First-principles data

| formula | system | method | remark | IR band intensity per simulation cell (electric field along the surface normal) [km/mol] |
|---|---|---|---|---|
| α-cristobalite SiO2(101) with 4.9 single silanols per nm² | band of the O-H stretch of weakly hydrogen-bonded OH bonded to Hf and Si (one mode per cell) at the reacting site after the step Ge-O-H* + Hf(NMe2)4 → Ge-O-Hf(NMe2)3* + HNMe2 (earlier: GeCl4 binds at O-H and loses Cl as HCl, then H2O replaces the grafted group's Cl with OH, releasing HCl (three times)), 1.6 nm² cell | DFT (PBEsol) | not checked against measurements; the product may have lower forms | 0.1 |